Computed values

monoclinic ordered Sn0.75Si0.25O2 (P2), with the lattice vectors of Sn3GeO8 by DFT (PBEsol) (remark: doubtful) → mean electronic relative permittivity 4.777, long-wavelength refractive index (mean over directions) 2.186
tetragonal Ba2ScTaO6 (P4/mmm) by DFT (PBEsol) (remark: doubtful) → mean electronic relative permittivity 5.168, long-wavelength refractive index (mean over directions) 2.273